{"formula": "Ga-Zn-O in the amorphous phase (Ga:Zn at. ratio 5:1)", "case": "Ga atom (neighbours O at 1.94, 1.95, 2.06 and 2.12 Å; H at 1.53 Å; nearest metal Ga at 3.06 Å; 1.53 Å from the defect) at an O vacancy holding two H (charge 0; as two H on metals; the missing O was bonded to 3 Ga; nearest metals Ga at 1.9 Å, Ga at 2.1 Å, Ga at 2.6 Å, Ga at 3.0 Å and Ga at 3.4 Å)", "xc": "r2SCAN ΔSCF", "remark": "not checked against measurements; a learned potential made the glass", "Ga 2p XPS binding energy shift vs. the mean over Ga atoms in the defect-free film [eV]": -0.49}
{"formula": "amorphous Ga2O3", "case": "metal with a share of the trapped electrons at interstitial H (charge -1; with two electrons trapped on metals)", "xc": "HSE06 ΔSCF on r2SCAN geometries", "remark": "not checked against measurements; a learned potential made the glass; without the cell's charged background, about 0.2 eV higher per unit of positive charge; some sites may ionize in a larger cell; most sites include a lasting rearrangement of the glass", "avg. ΔBE(Ga 2p) (60 Ga sites, vs. mean Ga BE of the defect-free film) [eV]": -0.63, "Ga 2p BE shift vs. the defect-free film's Ga mean (lowest of 60 Ga sites) [eV]": -1.89, "Ga 2p core-level shift (CLS) from the mean Ga 2p BE of the defect-free film, maximum across the 60 sites that are Ga [eV]": 0.24, "mean Ga 2p core-level binding-energy shift over the 45 sites bonded to 3 O (relative to the Ga mean in the defect-free film) [eV]": -0.63, "mean Ga 2p core-level binding-energy shift over the 14 sites bonded to 4 O (relative to the Ga mean in the defect-free film) [eV]": -0.66}
{"formula": "non-crystalline In–Ga–Zn oxide with [In]:[Ga]:[Zn] = 1:4:1", "case": "nearest metal to an H on metal at an O vacancy holding two H (charge +2)", "xc": "LAK ΔSCF on r2SCAN geometries", "remark": "not checked against measurements; a learned potential made the glass; without the cell's charged background, about 0.2 eV higher per unit of positive charge; some sites include a lasting rearrangement of the glass", "avg. ΔBE(Ga 2p) (7 Ga sites, vs. mean Ga BE of the defect-free film) [eV]": 0.11, "Ga 2p BE shift vs. the defect-free film's Ga mean (lowest of 7 Ga sites) [eV]": -0.31, "Ga 2p core-level shift (CLS) from the mean Ga 2p BE of the defect-free film, maximum across the 7 sites that are Ga [eV]": 0.49}
{"formula": "amorphous Ga-Zn oxide (Ga:Zn = 2:1)", "case": "Ga atom (neighbours O at 1.84, 1.84 and 1.93 Å; H at 1.55 Å; nearest metal Ga at 2.70 Å; 1.55 Å from the defect) at an O vacancy with one H 3.4 Å away (charge +1; as H on metal; the missing O was bonded to 2 Ga and 1 Zn; the metals nearest to the vacant site are Ga at 1.7 Å, Ga at 2.0 Å, Zn at 2.1 Å, Ga at 3.3 Å and Zn at 3.4 Å)", "xc": "r2SCAN ΔSCF", "remark": "not checked against measurements; a learned potential made the glass; without the cell's charged background, about 0.2 eV higher per unit of positive charge", "Ga 2p XPS binding energy shift vs. the mean over Ga atoms in the defect-free film [eV]": -0.34}
{"formula": "alpha-quartz silicon dioxide", "case": "Mg–Ga complex (Mg_Si–Ga_Si), charge -1, atom: Ga with 4 O at 1.77 to 1.97 Å, part of the defect", "xc": "HSE06 ΔSCF on r2SCAN geometries", "remark": "such values missed their lab check, which had only other elements", "Ga 2p core-level binding energy shift relative to substitutional Ga on the Si site in charge state -1 [eV]": 0.93}
{"formula": "SiO2/GaN stack with interfaces on the polar GaN faces", "case": "Ga atom (bonded to 2 O at 1.83 to 2.06 Å and 2 N at 1.90 Å; 2.0 Å from the defect's centre; 0.8 Å into the GaN from the interface at the Ga face (0001) of GaN) at an N vacancy (charge +3; 1.3 Å into the GaN from the interface at the Ga face (0001) of GaN) in a stack", "xc": "HSE06 ΔSCF", "remark": "atoms' shifts narrowly missed their lab check; one small model of the interface; includes a wider rearrangement of the stack; atoms move off their sites; not converged with the cell's size", "Ga 2p CLS vs. the mean BE in the defect-free GaN interior [eV]": 2.00}
{"formula": "Ga-Zn-O in the amorphous phase (Ga:Zn at. ratio 1:2)", "case": "Ga atom (with a share of the trapped electrons; neighbours O at 1.90, 1.91 and 1.94 Å; nearest metal Zn at 2.44 Å; 2.34 Å from the defect) at interstitial H (charge -1; as a hydroxyl; nearest metals Ga at 2.3 Å, Ga at 2.5 Å, Ga at 2.5 Å, Zn at 3.0 Å and Zn at 3.5 Å)", "xc": "HSE06 ΔSCF on r2SCAN geometries", "remark": "not checked against measurements; a learned potential made the glass; metals trap two of the electrons, and in HSE06 such forms are almost never as stable as charge +1; without the cell's charged background, about 0.2 eV higher per unit of positive charge", "Ga 2p XPS binding energy shift vs. the mean over Ga atoms in the defect-free film [eV]": -0.85}
{"formula": "In-Ga-O in the amorphous phase (In:Ga at. ratio 1:5)", "case": "random atom, free of defects", "xc": "r2SCAN ΔSCF", "remark": "not checked against measurements; a learned potential made the glass", "mean shift in Ga 2p core-electron binding energy (ΔCEBE) across 16 sites, measured from the gallium average in the defect-free film [eV]": -0.02, "shift in Ga 2p core-electron binding energy (ΔCEBE) from the Ga average of the film without defects, minimum of 16 sites [eV]": -0.51, "maximum ΔEB(Ga 2p) over 16 sites, referenced to the mean for Ga in the defect-free film [eV]": 0.30, "dispersion (1 s.d.) of gallium 2p core-level shifts among 16 sites [eV]": 0.22, "mean Ga 2p core-level binding-energy shift over the 7 sites bonded to 4 O (relative to the Ga mean in the defect-free film) [eV]": 0.05, "mean Ga 2p core-level binding-energy shift over the 8 sites bonded to 5 O (relative to the Ga mean in the defect-free film) [eV]": -0.13}
{"formula": "amorphous In-Ga-Zn oxide (In:Ga:Zn = 2:3:1)", "case": "Ga atom (neighbours O at 1.84, 1.86, 1.87 and 1.94 Å; H at 1.89 Å; nearest metal In at 3.02 Å; 1.89 Å from the defect) at interstitial H (charge -1; as H on metal; nearest metals Ga at 1.9 Å, Ga at 2.0 Å, In at 2.0 Å, Zn at 2.6 Å and In at 3.3 Å)", "xc": "r2SCAN ΔSCF", "remark": "not checked against measurements; a learned potential made the glass; usually not the lowest form at this charge; without the cell's charged background, about 0.2 eV higher per unit of positive charge", "Ga 2p XPS binding energy shift vs. the mean over Ga atoms in the defect-free film [eV]": 0.02}
{"formula": "amorphous In-Ga oxide (In:Ga = 3:1)", "case": "random atom, defect-free", "xc": "HSE06 ΔSCF on r2SCAN geometries", "remark": "not checked against measurements; a learned potential made the glass", "mean shift in Ga 2p core-electron binding energy (ΔCEBE) across 16 sites, measured from the gallium average in the defect-free film [eV]": -0.06, "shift in Ga 2p core-electron binding energy (ΔCEBE) from the Ga average of the film without defects, minimum of 16 sites [eV]": -0.38, "maximum ΔEB(Ga 2p) over 16 sites, referenced to the mean for Ga in the defect-free film [eV]": 0.31, "dispersion (1 s.d.) of gallium 2p core-level shifts among 16 sites [eV]": 0.23, "mean Ga 2p core-level binding-energy shift over the 9 sites bonded to 4 O (relative to the Ga mean in the defect-free film) [eV]": -0.05, "mean Ga 2p core-level binding-energy shift over the 6 sites bonded to 5 O (relative to the Ga mean in the defect-free film) [eV]": -0.07}
{"formula": "amorphous Al2O3 on amorphous In3GaZn2O8", "case": "Ga atom (bonded to 4 O at 1.81 to 1.87 Å; 3.4 Å from the defect's centre; 0.2 Å into the amorphous In3GaZn2O8 from the interface) at an O vacancy with added NH (charge +3; spin moment 1 μB; 1.0 Å into the amorphous In3GaZn2O8 from the interface) in a stack", "xc": "HSE06 ΔSCF", "remark": "atoms' shifts narrowly missed their lab check; one small model of the interface; the mean of any spin-split line; includes a wider rearrangement of the stack; atoms move off their sites", "ΔBE(Ga 2p) vs. the interior mean of defect-free amorphous In3GaZn2O8 [eV]": 0.63}
{"formula": "amorphous In-Ga-Zn oxide (In:Ga:Zn = 2:1:3)", "case": "Ga atom (neighbours O at 1.79, 1.84, 1.88 and 1.88 Å; nearest metal Zn at 2.87 Å), defect-free, quenched sample 4", "xc": "HSE06 ΔSCF on r2SCAN geometries", "remark": "not checked against measurements; a learned potential made the glass", "Ga 2p XPS binding energy shift vs. the mean over Ga atoms in the defect-free film [eV]": 0.01}
{"formula": "non-crystalline In–Ga–Zn oxide with [In]:[Ga]:[Zn] = 10:1:1", "case": "Ga atom (neighbours O at 1.80, 1.83 and 1.86 Å; H at 1.59 Å; nearest metal Ga at 3.03 Å; 1.59 Å from the defect) at an O vacancy holding two H (charge 0; as two H on metals; the missing O was bonded to 2 Ga and 1 Zn; nearest metals Ga at 1.6 Å, Ga at 2.1 Å, Zn at 2.1 Å, Ga at 3.2 Å and In at 3.5 Å)", "xc": "r2SCAN ΔSCF", "remark": "not checked against measurements; a learned potential made the glass; includes a lasting rearrangement of the glass", "Ga 2p XPS binding energy shift vs. the mean over Ga atoms in the defect-free film [eV]": -0.17}
{"formula": "Al0.25Ga0.75N coherently grown on (0001)-oriented GaN", "case": "Ga atom (bonded to 1 H at 1.68 Å and 3 N at 1.91 to 1.93 Å; bonded to the added H; 0.9 Å into the GaN from the interface at the Ga face (0001) of GaN) at an N vacancy with added H (charge 0; 0.9 Å into the GaN from the interface at the Ga face (0001) of GaN) in a stack", "xc": "r2SCAN ΔSCF on HSE06 geometries", "remark": "atoms' shifts narrowly missed their lab check; one small model of the interface; the alloy is an ordered stand-in", "Ga 2p CLS vs. the mean BE in the defect-free GaN interior [eV]": 0.38}
{"formula": "Al2O3 on (0001) GaN", "case": "Ga atom (bonded to 2 O at 1.84 to 1.97 Å and 2 N at 1.94 to 1.95 Å; 2.1 Å from the defect's centre; 0.3 Å into the GaN from the interface at the Ga face (0001) of GaN) at interstitial H (charge +1; 1.3 Å into the GaN from the interface at the Ga face (0001) of GaN) in a stack", "xc": "HSE06 ΔSCF", "remark": "atoms' shifts narrowly missed their lab check; one small model of the interface; the glass has partly ordered", "Ga 2p core-level shift relative to the same atom in the defect-free structure [eV]": 1.01}
{"formula": "zinc-blende gallium(III) arsenide", "case": "N–Be complex (N_As–Be_Ga), charge -1, atom: Ga with 1 N at 2.06 Å and 3 As at 2.51 to 2.53 Å, 2.1 Å from the defect", "xc": "HSE06 ΔSCF on r2SCAN geometries", "remark": "such values missed their lab check, which had only other elements; one k-point can split like atoms by about 0.3 eV", "Ga 2p binding energy shift with respect to the pristine bulk [eV]": 0.10}